monoclinic InGaP2 (space group Cm), point defect V_Ga (q = 0) (site 1 of 3), 36-atom host supercell / DFT (PBE) / mean outward shift of the defect site's first shell of neighbours -0.043 Å / largest shift of a host atom 0.161 Å
monoclinic AlIn3P2AsSb (space group Cm) / DFT (PBEsol) / volume 26.9 Å³ per atom
tetragonal Nb4NiSi (space group P4/mcc) / LAK / density of states within about 0.4 eV of the Fermi level 0.750 states/eV per atom
hexagonal MoWN2 (space group P-6m2), (11-20)-oriented surface, d_slab = 8.5 Å / DFT (PBEsol) / surface energy 2.15 J/m²